First-principles data

formula & symmetry & system & method & result \\
\hline
AlBN2 & R3m & - & PBEsol & lowest Γ-point phonon frequency excluding acoustic modes (imaginary reported as negative) 300.7 1/cm; ⟨ε$_{∞}$⟩ 4.884; orientationally averaged refractive index in the long-wavelength limit 2.210; refractive index difference n$_{e}$ − n$_{o}$ -0.014 \\
WRuN$_{2}$ & Pmm2 & - & PET-OMat-S (machine-learned potential) & lowest Γ-point phonon frequency excluding acoustic modes (imaginary reported as negative) -133.9 1/cm \\
PdNi$_{6}$AgIn$_{4}$ & Pmm2 & - & PET-OMat-S (machine-learned potential) & lowest Γ-point phonon frequency excluding acoustic modes (imaginary reported as negative) -34.19 1/cm \\
LiMgPdSn & F$\bar{4}$3m & - & PBEsol & lowest Γ-point phonon frequency excluding acoustic modes (imaginary reported as negative) 129.8 1/cm \\
L10 FeNi & P4/mmm & -3% uniaxial strain along [110] & EAM (force field) & lowest Γ-point phonon frequency excluding acoustic modes (imaginary reported as negative) 313.9 1/cm \\
B2 CoGa & - & uniaxial strain ∥ [110]: -2.4% & PET-OMAD-S (machine-learned potential) & lowest Γ-point phonon frequency excluding acoustic modes (imaginary reported as negative) 228.8 1/cm \\
Ge$_{3}$Si$_{2}$C$_{7}$ & Cm & - & PET-MAD-S 1.6 (machine-learned potential) & lowest Γ-point phonon frequency excluding acoustic modes (imaginary reported as negative) -45.24 1/cm \\
Sc$_{3}$AlN$_{4}$ & Cmmm & - & CHGNet 0.3.0 (machine-learned potential) & lowest Γ-point phonon frequency excluding acoustic modes (imaginary reported as negative) -32.54 1/cm \\
CaAl$_{2}$S$_{4}$ & Fd$\bar{3}$m & - & PBEsol & lowest Γ-point phonon frequency excluding acoustic modes (imaginary reported as negative) 119.5 1/cm \\
CsMgF$_{3}$ & Pm$\bar{3}$m & same cell size and shape as RbMgF$_{3}$ & PBE & lowest Γ-point phonon frequency excluding acoustic modes (imaginary reported as negative) 167.5 1/cm; ⟨ε$_{∞}$⟩ 2.492; orientationally averaged refractive index in the long-wavelength limit 1.579; refractive index difference n$_{e}$ − n$_{o}$ 0.000 \\
GaAl$_{4}$Sb$_{5}$ & R3m & - & PBEsol & lowest Γ-point phonon frequency excluding acoustic modes (imaginary reported as negative) 34.13 1/cm \\
MgZnO$_{2}$ & R$\bar{3}$m & - & rigid-ion Morse (force field) & lowest Γ-point phonon frequency excluding acoustic modes (imaginary reported as negative) 195.9 1/cm \\
wurtzite InP & P6$_{3}$mc & +6.75% [11$\bar{2}$0]/[1$\bar{1}$00] shear strain & PBE & lowest Γ-point phonon frequency excluding acoustic modes (imaginary reported as negative) 50.66 1/cm \\
Ga$_{2}$PAs & P3m1 & +1.5% [11$\bar{2}$0]/[1$\bar{1}$00] shear strain & GFN1-xTB (tight binding) & lowest Γ-point phonon frequency excluding acoustic modes (imaginary reported as negative) 58.85 1/cm \\
MgZnGe$_{2}$O$_{6}$ & Pmc2$_{1}$ & - & rigid-ion Morse (force field) & lowest Γ-point phonon frequency excluding acoustic modes (imaginary reported as negative) 100.8 1/cm \\
MgAl$_{2}$ & Fd$\bar{3}$m & -0.75% isotropic strain within the (001) plane & PBE & lowest Γ-point phonon frequency excluding acoustic modes (imaginary reported as negative) 113.7 1/cm \\